- stannous selenide, isolated sheet: PBEsol E_vac − E_CBM 3.5 eV
- MgCd2HgTe4 (space group Cm), +2.4% uniaxial strain along [001]: HSE06+D3(BJ) calculated minimum vertical band gap 1.447 eV
- MgZnSi4O10 (space group Amm2): PBE calculated band gap E_g 3.7 eV
- rock-salt hafnium(III) nitride (space group Fm-3m, #225): LDA (VWN) density of electronic states g(E) within roughly 0.2 eV on either side of the Fermi level 0.298 states/eV per atom, avg. Fermi velocity v_F 11.11 10⁵ m/s